Calculated properties

Task: estimate the optB88-vdW//r²SCAN+rVV10 result for the reaction O-H* + Ru(C6H6)(chd) → O-Ru(C6H6)(chd·H)* (Ru(C6H6)(chd) = (benzene)(1,3-cyclohexadiene)ruthenium) on amorphous SiO2 with 4.1 OH per nm² (1.45 nm² cell) (remark: not checked against measurements; one patch of a glass that a learned potential made; the slab has a lower form).
Answer: ΔE_rxn (separated reactants → adsorbed products) -1.64 eV

Task: estimate the r²SCAN+rVV10 result for wurtzite Al0.75Sc0.25N with Mg on 2.08% of the cation sites and Hf on 2.08% of the cation sites (stress-free, one quasi-random Al34Sc12HfMgN48 cell).
Answer: effective coordination number around Hf 4.0, mean bond length around Hf 2.054 Å, effective coordination number around N 3.8 and mean bond length around N 1.935 Å

Q: What does B2GP-PLYP-D3(BJ)//ωB97X-D3(BJ) give for the NH₂⁺ + YH₂ + 2e⁻ fragmentation channel of gas-phase YH₂(NH₂) under electron impact (remark: not checked against measurements)?
A: The E_th (thermochemical, 0 K) is 15.43 eV.

Task: estimate the r2SCAN result for Mg on Al's site in YAl3N4 [Cm] (an ordered alloy, on the 2a site with 4 N neighbours at a mean 1.95 Å) (remark: this charge state isn't settled).
Answer: shortest Mg–N bond length, q = +2 2.01 Å and Mg dopant offset from the lattice site at q = +2 0.65 Å

Q: What does r²SCAN+rVV10 give for hexagonal wurtzite AlN having Mg on 18.8% of its cation sites and compensating vacancies on 6.25% of its N sites (zero external stress, random alloy modelled by one Al₃₉Mg₉N₄₅ SQS)?
A: The mean Bader charge on Al atoms is 2.49 e, the mean Bader charge on Mg atoms is 1.67 e and the mean Bader charge on N atoms is -2.49 e.

Q: What does r2SCAN give for an O atom (bonded to 2 In and 1 Ga; 2.85 Å from the defect) at interstitial H (charge +1; as a hydroxyl; nearest metals In at 2.8 Å, Ga at 2.9 Å, In at 2.9 Å, In at 3.1 Å and In at 3.1 Å) in amorphous indium gallium oxide with an atomic In:Ga ratio of 3:1 (remark: not checked against measurements; a learned potential made the glass; includes a lasting rearrangement of the glass; without the cell's charged background, about 0.2 eV higher per unit of positive charge; with the core hole its sign may differ)?
A: The initial-state O 1s core-level binding energy shift relative to the O average in the defect-free film is 0.12 eV and the initial-state ΔBE(O 1s) vs. the same atom without the defect is -0.29 eV.

Q: What does PBEsol on r²SCAN geometries give for amorphous silicon oxycarbide with 9% C and without H, containing one interstitial Al atom (E_F = E_g/2 above the VBM) (remark: not checked against measurements; the glass is a bond-switching model)?
A: The stable charge state q is 1 e.

Q: What does r²SCAN with a full core hole give for an O atom (neighbours Ga at 1.87 Å (which has 4 O), Ga at 1.94 Å (5 O), In at 2.23 Å (7 O), In at 2.29 Å (6 O)) in amorphous indium gallium oxide with an atomic In:Ga ratio of 1:1 (non-defective cell, melt-quench realization 4, spectrum broadened by 1 eV, photon energies calibrated using the experimental ZnO peak) (remark: such values missed their lab check; a learned potential made the glass)?
A: The photon energy at which the O K-edge absorption cross section first reaches 0.25 Mb is 532.88 eV, the O K-edge XAS intensity-weighted average energy (IWAE, 528–548 eV) is 538.55 eV, the location of the 1st of 2 maxima in the O K-edge absorption cross-section is 534.4 eV and the energy of the 2nd of 2 peaks in the O K-edge XANES is 538.0 eV.

Q: What does r2SCAN give for an In atom (neighbours O at 2.10, 2.15, 2.15, 2.18 and 2.19 Å; nearest metal Zn at 2.92 Å; 4.38 Å from the defect) at an O vacancy (charge +1; the missing O was bonded to 3 In; nearest metals In at 1.8 Å, In at 2.0 Å, In at 2.2 Å, Zn at 3.2 Å and Zn at 3.4 Å) in a-InGaZnO₄ at a low density of 4.75 g/cm³ (remark: a learned potential made the glass; this form is never the stable one in HSE06)?
A: The spin-up minus spin-down s-electron count in the atomic PAW sphere is 0.004 electrons, the p-electron spin moment of the atom within its PAW sphere is 0.000 electrons and the d-orbital spin population in the atom's PAW sphere is 0.001 electrons.

Task: estimate the r²SCAN-D4//ωB97X-D3(BJ) result for the gas-phase ion-pair formation e⁻ + GaMe2I → GaMe2⁺ + I⁻ + e⁻ (remark: not checked against measurements).
Answer: E_th (thermochemical, 0 K) 6.42 eV

Q: What does r²SCAN+rVV10//rev-vdW-DF2 give for an atomic F adlayer on Si-terminated hexagonal MoSi₂(101̄1) (1.07 nm² of surface per periodic cell) (remark: not checked against measurements; the surface itself rearranges; at best metastable in rev-vdW-DF2; may be far too high, as forms that rebuild the surface were set aside)?
A: The adlayer formation energy per adsorbate at 15.0/nm², with gas-phase F₂ as the reference state is -4.19 eV, the adlayer formation energy per adsorbate at 16.9/nm², with gas-phase F₂ as the reference state is -4.13 eV and the adlayer formation energy per adsorbate at 19.7/nm², with gas-phase F₂ as the reference state is -4.06 eV.

Q: What does ωB97M-V//ωB97X-D3(BJ) give for the electron-induced loss of a singly charged chlorine cation from gas-phase RuOCl₂ leaving neutral RuOCl and 2 free electrons (remark: not checked against measurements; a ground state's spin is unsure)?
A: The E_th (thermochemical, 0 K) is 16.46 eV.